Crystal  Symmetry  Functional  Result
Hg3(AsO4)Cl  P213  r²SCAN  closest As–O contact distance 1.67 Å; closest Hg–O contact distance 2.23 Å; closest Hg–Cl contact distance 2.87 Å
Ca4HgBr8  C2/m, monoclinic  r2SCAN+rVV10  closest Ca–Br contact distance 2.87 Å; closest Hg–Br contact distance 3.83 Å